Simulation summary

the reaction CH2NC(CH3)NC* → CH3CNCH2* + CN* on Ni-terminated δ-Ni2Si(100) (axes b < a < c); optB88-vdW//rev-vdW-DF2 (remark: not checked against measurements); reaction energy with each species adsorbed separately -0.39 eV